low-density a-InGaZnO4 (ρ = 5.24 g/cm³), In atom (bonded to 5 O at 2.00 to 2.33 Å), defect-free, quenched sample 5; LAK on r2SCAN geometries (remark: such values missed their lab check, which had only other elements; a learned potential made the glass); ¹¹⁵In C_Q: -323 MHz